Computed values

A Ga atom (bonded to 4 O at 1.81 to 1.91 Å) in amorphous In-Ga-Zn oxide (In:Ga:Zn = 3:1:1) (defect-free, quenched sample 5) was studied in HSE06 on r²SCAN geometries (remark: such values missed their lab check; a learned potential made the glass), where its ⁷¹Ga C_Q equals 19.8 MHz.

Within rev-vdW-DF2, the band of the scissor of CH2 bonded to C and three Mo (one mode per cell) at the reacting site before the step Et* + H* → C2H6 (earlier: C2H6 dissociates at a bond to H) on Mo(110) (clean) (slab model with a cell area of 1.1 nm²) (remark: not checked against measurements) is found to have an IR intensity per cell from the dynamic dipole normal to the surface of 0.9 km/mol.

Within rev-vdW-DF2, an ordered monolayer of the carboxylic acid C12H24O2 (R-COOH → RCOO* + H*, R = undecyl, H* on a surface anion) on bare rutile SnO2(110) (remark: not checked against measurements; sensitive to the slab's thickness; a small difference, which magnifies errors) is found to have a ΔE per added molecule (2.33 → 3.11 molecules/nm², ΔE < 0 favorable) of -2.5 eV.

Ni in the symmetric tilt Σ3(112)/[1$\bar{1}$0] GB of fcc Rh (Rh substitutional site, 0.5 Å off the boundary plane, 1 solute/0.71 nm²) was studied in r2SCAN (remark: this method missed its lab check), where its segregation energy relative to a substitutional site in bulk Rh (negative = favorable segregation) equals -0.02 eV.

Within B2GP-PLYP-D3(BJ)//ωB97X-D3(BJ), the gas-phase dissociative electron attachment e⁻ + Ti(SiMe3)(OMe)3 → Ti(SiMe3)(OMe)2 + OCH3⁻ (remark: not checked against measurements) is found to have a thermodynamic energy threshold E$_{thr}$ at 0 K of 3.17 eV.

Within HSE06, N on O's site next to Sc on Hf's site in HfO2 (Pca21) (charge +1, spin 1/2, on the O site with 3 Hf at a mean 2.10 Å, about C1 symmetry, nucleus: O with 4 Hf at 2.12 to 2.29 Å, 2.5 Å from the atom with the most spin) (remark: the electron may be partly the host's own) is found to have an oxygen-17 hyperfine interaction tensor eigenvalue closest to zero of -3.71 MHz, an oxygen-17 hyperfine interaction tensor eigenvalue with the middle absolute value of -3.79 MHz, an oxygen-17 hyperfine interaction tensor eigenvalue farthest from zero of -12.6 MHz and a core-polarisation term of the isotropic ¹⁷O HFCC of 2.05 MHz.

SiH$_{3}$/NiSi$_{2}$(111) (Si termination, CH$_{2}$CHCH$_{2}$ precoverage 5.2 nm⁻²) (periodic surface cell of 1.15 square nanometres) was studied in rev-vdW-DF2 (remark: this method missed its lab check on clean surfaces; the surface itself rearranges; the layer has a lower arrangement that the search missed; the search may have missed a lower arrangement of the layer), where its formation energy with SiH$_{4}$(g) and H$_{2}$(g) as reference states equals -0.16 eV and its weakening of adsorption relative to the clean surface (positive if weaker) equals 0.49 eV.

An O atom (bonded to 2 Ga and 1 Zn; 3.09 Å from the defect) at interstitial H (charge +1; as a hydroxyl; nearest metals Zn at 2.3 Å, In at 2.6 Å, Ga at 2.8 Å, Zn at 2.9 Å and Ga at 2.9 Å) in amorphous In-Ga-Zn-O (In:Ga:Zn = 1:3:2) was studied in HSE06 on r²SCAN geometries (remark: such values missed their lab check; a learned potential made the glass; includes a lasting rearrangement of the glass; the sign means little, as η is near 1), where its C_Q (e²qQ/h) of ¹⁷O equals -3.88 MHz.